{"compound": "a-SiO2 on a-InGaZnO4 (model 2)", "system": "O vacancy (charge +2; 2.9 Å into the amorphous SiO2 from the interface; nearest its centre are O at 2.6 Å, O at 2.6 Å and O at 2.7 Å) in a stack", "method": "PBEsol on HSE06 geometries", "remark": "atoms' shifts narrowly missed their lab check; one small model of the interface; includes a wider rearrangement of the stack; atoms move off their sites", "initial-state Si 2p binding-energy shift caused by the defect (one atom 3.5 Å from the defect's centre) [eV]": 0.51, "initial-state O 1s binding-energy shift caused by the defect (one atom 3.6 Å from the defect's centre) [eV]": 0.48, "initial-state Si 2p binding-energy shift caused by the defect (one atom 3.7 Å from the defect's centre) [eV]": 0.70, "initial-state O 1s binding-energy shift caused by the defect (one atom 3.8 Å from the defect's centre) [eV]": 0.56}
{"compound": "ZrO2/SiO2 on Si(001)", "system": "Si dangling bond (backed by two Si and one O) (charge 0; spin moment 1 μB; 0.5 Å into the Si from the Si/SiO2 interface at the channel's lower face; nearest its centre are Si at 0.0 Å, O at 1.6 Å and Si at 2.3 Å) in a stack", "method": "PBEsol on HSE06 geometries", "remark": "atoms' shifts narrowly missed their lab check; one small model of the interface", "initial-state Si 2p binding-energy shift caused by the defect (one atom 0.0 Å from the defect's centre) [eV]": 0.11, "initial-state O 1s binding-energy shift caused by the defect (one atom 1.6 Å from the defect's centre) [eV]": 0.10, "initial-state Si 2p binding-energy shift caused by the defect (mean over 2 atoms 2.3 Å from the defect's centre) [eV]": 0.06, "initial-state Si 2p binding-energy shift caused by the defect (one atom 3.2 Å from the defect's centre) [eV]": 0.02, "initial-state Si 2p binding-energy shift caused by the defect (one atom 3.6 Å from the defect's centre) [eV]": 0.02, "initial-state Si 2p binding-energy shift caused by the defect (one atom 3.7 Å from the defect's centre) [eV]": 0.00}
{"compound": "SiO2/Si0.75Ge0.25(001) stack (unstrained substrate)", "system": "Ge dangling bond (backed by three Si) (charge 0; spin moment 1 μB; 0.6 Å into the Si0.75Ge0.25 from the interface; nearest its centre are Ge at 0.0 Å, Si at 2.3 Å and Si at 2.4 Å) in a stack", "method": "PBEsol on HSE06 geometries", "remark": "atoms' shifts narrowly missed their lab check; one small model of the interface; the alloy is an ordered stand-in", "initial-state Si 2p binding-energy shift caused by the defect (mean over 2 atoms 3.7 Å from the defect's centre) [eV]": -0.02, "initial-state Si 2p binding-energy shift caused by the defect (one atom 3.9 Å from the defect's centre) [eV]": 0.00, "initial-state Si 2p binding-energy shift caused by the defect (mean over 3 atoms 4.0 Å from the defect's centre) [eV]": 0.00, "initial-state O 1s binding-energy shift caused by the defect (mean over 2 atoms 4.0 Å from the defect's centre) [eV]": -0.01, "initial-state Si 2p binding-energy shift caused by the defect (one atom 4.1 Å from the defect's centre) [eV]": 0.00}
{"compound": "Al0.25Ga0.75N with Si3N4 films on its polar faces", "system": "N vacancy (charge +3; 4.0 Å into the amorphous Si3N4 from the interface at the N face (000-1) of Al0.25Ga0.75N; nearest its centre are Si at 1.7 Å, N at 1.7 Å and N at 2.1 Å) in a stack", "method": "PBEsol on HSE06 geometries", "remark": "atoms' shifts narrowly missed their lab check; one small model of the interface", "initial-state Si 2p binding-energy shift caused by the defect (one atom 1.7 Å from the defect's centre) [eV]": 2.01, "initial-state N 1s binding-energy shift caused by the defect (one atom 1.7 Å from the defect's centre) [eV]": 1.17, "initial-state N 1s binding-energy shift caused by the defect (one atom 2.1 Å from the defect's centre) [eV]": 2.89, "initial-state N 1s binding-energy shift caused by the defect (one atom 2.2 Å from the defect's centre) [eV]": 1.66, "initial-state Si 2p binding-energy shift caused by the defect (one atom 2.3 Å from the defect's centre, the lower in value of 2 sorts there) [eV]": 1.14, "initial-state Si 2p binding-energy shift caused by the defect (one atom 2.3 Å from the defect's centre, the higher in value of 2 sorts there) [eV]": 1.22}
{"compound": "SiO2 on Si(001) (model 3)", "system": "Si vacancy with added 2 H (charge 0; 3.4 Å into the Si from the interface; nearest its centre are H at 1.0 Å, H at 1.1 Å and Si at 2.4 Å) in a stack", "method": "PBEsol on HSE06 geometries", "remark": "atoms' shifts narrowly missed their lab check; one small model of the interface", "initial-state Si 2p binding-energy shift caused by the defect (one atom 2.4 Å from the defect's centre, the 4th highest in value of 4 sorts there) [eV]": -0.35, "initial-state Si 2p binding-energy shift caused by the defect (one atom 2.4 Å from the defect's centre, the 3rd highest in value of 4 sorts there) [eV]": -0.22, "initial-state Si 2p binding-energy shift caused by the defect (one atom 2.4 Å from the defect's centre, the 2nd highest in value of 4 sorts there) [eV]": 0.43, "initial-state Si 2p binding-energy shift caused by the defect (one atom 2.4 Å from the defect's centre, the highest in value of 4 sorts there) [eV]": 0.54, "initial-state Si 2p binding-energy shift caused by the defect (one atom 3.4 Å from the defect's centre) [eV]": 0.23, "initial-state Si 2p binding-energy shift caused by the defect (one atom 3.6 Å from the defect's centre, the lower in value of 2 sorts there) [eV]": 0.00}
{"compound": "metal-insulator-metal stack (amorphous SiO2, TiN(001) electrodes, O excess of 1.7 atoms/nm²)", "system": "O vacancy (3.9 Å into the amorphous SiO2 from the electrode's outer plane; nearest its centre are Si at 1.4 Å, Si at 1.5 Å and O at 2.2 Å) in a stack", "method": "PBEsol on r2SCAN geometries", "remark": "atoms' shifts narrowly missed their lab check; one small model of the interface", "initial-state Si 2p binding-energy shift caused by the defect (one atom 3.5 Å from the defect's centre) [eV]": -0.05, "initial-state Si 2p binding-energy shift caused by the defect (one atom 3.8 Å from the defect's centre) [eV]": 0.04, "initial-state O 1s binding-energy shift caused by the defect (one atom 3.9 Å from the defect's centre) [eV]": 0.06, "initial-state N 1s binding-energy shift caused by the defect (one atom 4.0 Å from the defect's centre) [eV]": 0.01}
{"compound": "HfO2/nitrided SiO2 on Si(001)", "system": "Si dangling bond (backed by two Si and one O) with added F (charge 0; 0.2 Å into the amorphous SiO2 from the Si/SiO2 interface at the channel's upper face; nearest its centre are F at 0.8 Å, Si at 0.8 Å and O at 2.0 Å) in a stack", "method": "PBEsol on HSE06 geometries", "remark": "atoms' shifts narrowly missed their lab check; one small model of the interface", "initial-state Si 2p binding-energy shift caused by the defect (one atom 0.8 Å from the defect's centre) [eV]": 0.64, "initial-state O 1s binding-energy shift caused by the defect (one atom 2.0 Å from the defect's centre) [eV]": 0.14, "initial-state Si 2p binding-energy shift caused by the defect (mean over 2 atoms 2.7 Å from the defect's centre) [eV]": 0.00, "initial-state O 1s binding-energy shift caused by the defect (one atom 3.5 Å from the defect's centre, the lower in value of 2 sorts there) [eV]": -0.14, "initial-state O 1s binding-energy shift caused by the defect (one atom 3.5 Å from the defect's centre, the higher in value of 2 sorts there) [eV]": -0.05, "initial-state Si 2p binding-energy shift caused by the defect (one atom 3.6 Å from the defect's centre) [eV]": 0.08}
{"compound": "SiO2 on (1-100) 4H-SiC", "system": "interstitial C (charge -1; spin moment 1 μB; 0.9 Å into the 4H-SiC from the interface; nearest its centre are C at 0.0 Å, C at 1.5 Å and C at 1.6 Å) in a stack", "method": "PBEsol on HSE06 geometries", "remark": "atoms' shifts narrowly missed their lab check; one small model of the interface; includes a wider rearrangement of the stack; atoms move off their sites", "initial-state Si 2p binding-energy shift caused by the defect (one atom 2.7 Å from the defect's centre) [eV]": -1.45, "initial-state Si 2p binding-energy shift caused by the defect (one atom 2.8 Å from the defect's centre, the lower in value of 2 sorts there) [eV]": -0.49, "initial-state Si 2p binding-energy shift caused by the defect (one atom 2.8 Å from the defect's centre, the higher in value of 2 sorts there) [eV]": -0.25, "initial-state C 1s binding-energy shift caused by the defect (one atom 3.0 Å from the defect's centre) [eV]": -0.53, "initial-state Si 2p binding-energy shift caused by the defect (mean over 2 atoms 3.0 Å from the defect's centre) [eV]": -0.34, "initial-state Si 2p binding-energy shift caused by the defect (mean over 2 atoms 3.1 Å from the defect's centre) [eV]": -0.23}
{"compound": "SiO2 on GaN(1-100)", "system": "O vacancy (charge 0; 1.4 Å into the amorphous SiO2 from the interface; nearest its centre are Si at 1.4 Å, Si at 1.4 Å and O at 2.2 Å) in a stack", "method": "PBEsol on HSE06 geometries", "remark": "atoms' shifts narrowly missed their lab check; one small model of the interface", "initial-state Si 2p binding-energy shift caused by the defect (one atom 1.4 Å from the defect's centre, the lower in value of 2 sorts there) [eV]": -0.09, "initial-state Si 2p binding-energy shift caused by the defect (one atom 1.4 Å from the defect's centre, the higher in value of 2 sorts there) [eV]": -0.01, "initial-state O 1s binding-energy shift caused by the defect (one atom 2.2 Å from the defect's centre) [eV]": 0.22, "initial-state O 1s binding-energy shift caused by the defect (one atom 2.5 Å from the defect's centre) [eV]": 0.00, "initial-state N 1s binding-energy shift caused by the defect (one atom 2.6 Å from the defect's centre) [eV]": -0.07, "initial-state O 1s binding-energy shift caused by the defect (one atom 2.7 Å from the defect's centre, the 3rd highest in value of 3 sorts there) [eV]": -0.15}
{"compound": "HfO2 on Si(001)", "system": "Si dangling bond (backed by three Si) (charge -1; 0.3 Å into the Si from the interface; nearest its centre are Si at 0.0 Å, Si at 2.4 Å and Si at 2.4 Å) in a stack", "method": "PBEsol on HSE06 geometries", "remark": "atoms' shifts narrowly missed their lab check; one small model of the interface", "initial-state Si 2p binding-energy shift caused by the defect (one atom 0.0 Å from the defect's centre) [eV]": -0.74, "initial-state Si 2p binding-energy shift caused by the defect (mean over 2 atoms 2.4 Å from the defect's centre, the lower in value of 2 sorts there) [eV]": -0.29, "initial-state Si 2p binding-energy shift caused by the defect (one atom 2.4 Å from the defect's centre, the higher in value of 2 sorts there) [eV]": -0.12, "initial-state Hf 4f binding-energy shift caused by the defect (one atom 3.1 Å from the defect's centre) [eV]": -0.03, "initial-state O 1s binding-energy shift caused by the defect (one atom 3.2 Å from the defect's centre) [eV]": -0.23, "initial-state Si 2p binding-energy shift caused by the defect (one atom 3.6 Å from the defect's centre) [eV]": -0.24}
{"compound": "HfO2/SiO2 gate stack on Si0.75Ge0.25(001) biaxially strained to Si", "system": "Si dangling bond (backed by one Ge, one O and one Si) with added NH2 (charge 0; 0.3 Å into the amorphous SiO2 from the Si0.75Ge0.25/SiO2 interface at the channel's upper face; nearest its centre are N at 0.2 Å, H at 1.1 Å and H at 1.1 Å) in a stack", "method": "PBEsol on HSE06 geometries", "remark": "atoms' shifts narrowly missed their lab check; one small model of the interface; the alloy is an ordered stand-in", "initial-state Si 2p binding-energy shift caused by the defect (one atom 3.7 Å from the defect's centre) [eV]": -0.01, "initial-state Si 2p binding-energy shift caused by the defect (mean over 2 atoms 3.8 Å from the defect's centre) [eV]": 0.02, "initial-state Si 2p binding-energy shift caused by the defect (one atom 3.9 Å from the defect's centre) [eV]": 0.06, "initial-state O 1s binding-energy shift caused by the defect (one atom 4.0 Å from the defect's centre) [eV]": 0.04, "initial-state O 1s binding-energy shift caused by the defect (mean over 2 atoms 4.1 Å from the defect's centre) [eV]": 0.07, "initial-state Si 2p binding-energy shift caused by the defect (one atom 4.4 Å from the defect's centre) [eV]": 0.02}
{"compound": "amorphous SiO2 on (-201) β-Ga2O3", "system": "O vacancy (charge +2; 1.3 Å into the amorphous SiO2 from the interface; nearest its centre are O at 2.6 Å, O at 2.7 Å and Si at 2.9 Å) in a stack", "method": "PBEsol on HSE06 geometries", "remark": "atoms' shifts narrowly missed their lab check; one small model of the interface; includes a wider rearrangement of the stack; atoms move off their sites", "initial-state Si 2p binding-energy shift caused by the defect (one atom 3.3 Å from the defect's centre) [eV]": 0.83, "initial-state O 1s binding-energy shift caused by the defect (one atom 3.5 Å from the defect's centre) [eV]": 1.04, "initial-state O 1s binding-energy shift caused by the defect (one atom 3.7 Å from the defect's centre) [eV]": 0.67, "initial-state O 1s binding-energy shift caused by the defect (one atom 3.8 Å from the defect's centre) [eV]": -0.22, "initial-state Si 2p binding-energy shift caused by the defect (one atom 3.9 Å from the defect's centre) [eV]": 0.68, "initial-state O 1s binding-energy shift caused by the defect (one atom 3.9 Å from the defect's centre) [eV]": 0.60}